With DD-PBE0 on HSE06 geometries, we obtain for C on Si's site next to Mg on Si's site in 4H-SiC in P63mc (4H polytype, charge +1, spin 3/2, on the hexagonal site of Si and the quasi-cubic site of Si, about Cs symmetry) (remark: such values missed their lab check; not corrected for spin contamination; values under 150 MHz may be the supercell's) an axial ZFS DSS from the spin-spin interaction alone of 531 MHz and an unsigned ZFS E value (electron spin dipolar term only) of 54 MHz.